{"formula": "Br on Se's site in free-standing monolayer 2H-WSe2", "xc": "HSE", "remark": "such sites, shapes and spins missed their lab check", "net spin moment (charge +1) [μB]": 0.0, "distance from the Br atom to its nearest neighbour, W (charge +1) [Å]": 2.58, "Bader charge of the Br atom (charge +1) [e]": -0.43, "net spin moment (charge 0) [μB]": 1, "distance from the Br atom to its nearest neighbour, W (charge 0) [Å]": 2.62, "Bader charge of the Br atom (charge 0) [e]": -0.47}
{"formula": "scandium aluminum nitride (ScAl7N8)", "sg": "Cm", "case": "interstitial Ru, ordered alloy, under the most favorable growth conditions for the defect, Δμ_Ru = 0 eV relative to the elemental phase", "xc": "r2SCAN with HSE06 band edges", "remark": "a lower state may be missing; not converged with the cell's size; not checked against measurements", "formation energy with Fermi level at valence band top (charge -1) [eV]": 11.22, "formation energy with Fermi level at valence band top (charge -2) [eV]": 15.58}
{"formula": "ferroelectric Pca2_1 Hf0.5Zr0.5O2(001) film sandwiched between W(110) electrodes under short-circuit conditions", "case": "8 cation planes thick, ordered alloy, bcc W strained to fit the film, abrupt single-domain model, polarization counted from cubic fluorite, with Ti in place of all the outermost cations at its top interface, polarized toward the top interface", "xc": "LDA on r2SCAN+rVV10 geometries", "remark": "the same calculation in HSE06 missed its lab check", "electron barrier (interface that the polarization points away from) [eV]": 1.38, "electron barrier (interface that the polarization points toward) [eV]": 1.63, "hole barrier (interface that the polarization points away from) [eV]": 2.63, "hole barrier (interface that the polarization points toward) [eV]": 2.37}
{"formula": "amorphous SiO2 with 4.1 OH/nm²", "case": "reaction O-H* + MoO2Cl2 → O-MoO2Cl* + HCl at a full inhibitor layer of bis(dimethylamino)dimethylsilane (bound by SiMe2(NMe2)2 + H* → SiC4H12N* + C2H7N; 2.1 per nm²), cell footprint 1.45 nm²", "xc": "r2SCAN+rVV10", "remark": "one patch of a glass that a learned potential made; the slab has a lower form", "Bader charge of the reacting O atom at the transition state [e]": -1.42, "Bader charge of the reacting H atom at the transition state [e]": 0.49, "Bader charge of the reacting Mo atom at the transition state [e]": 2.57, "Bader charge of the reacting Cl atom at the transition state [e]": -0.55}